DFT (PBEsol) gives Co₄CuAgAl₂ (space group Cmmm) (remark: doubtful: it relaxed to a cell whose proportions differ from the given one's by over 8%) an incompressibility of 169 GPa. DFT (PBEsol) gives Zn₄SiGeO₈ (space group F-43m) an incompressibility of 194 GPa. hybrid DFT (HSE06) predicts that Co₂ZrGe₂ (space group I4/mmm) has an incompressibility of 183 GPa. HSE12s gives YScAg₂S₄ (space group Cmm2) an incompressibility of 73 GPa.